Crystal & Space group & Theory & Result \\
\hline
KCuS & Pnma & r²SCANh & formation energy -0.91 eV per atom \\
Sc$_{5}$Pt$_{2}$Bi & I4/mcm, tetragonal & r2SCAN & G 17 GPa; modulus of elasticity 46 GPa \\
SrCa$_{2}$P$_{2}$ & P$\bar{3}$m1, trigonal & r2SCAN & calculated E$_{gap}$ 2.00 eV \\
Cd2As3I & C2/c & HSE06 & calculated minimum direct band gap 1.84 eV \\